First-principles data

With r²SCAN+rVV10, we obtain for V/N co-substituted polar orthorhombic ZrO2, V at 3.12% of the cation sublattice and N at 1.56% of the anion sublattice (fully relaxed (zero stress), one Zr31VO63N SQS realization, single ferroelectric domain, Voigt axes 1 ∥ long lattice vector and 3 ∥ P counted from fluorite) a clamped-ion elastic constant C33 of 424 GPa.